[r2SCAN-L] intermetallic Co4HfV3 in Im-3m, #229: DOS within ~0.4 eV of EF = 0.871 states/eV per atom, spin polarisation in the vicinity of the Fermi level = 77.72 %, maximum site-projected spin moment = 1.233 μB, formation energy referenced to the Pm-3m phases of CoV and CoHf = 53.92 meV/atom
[rMS-RPBEl] intermetallic Mg2PtRhCu4 in I4/mmm, #139: DOS within ~0.4 eV of EF = 0.366 states/eV per atom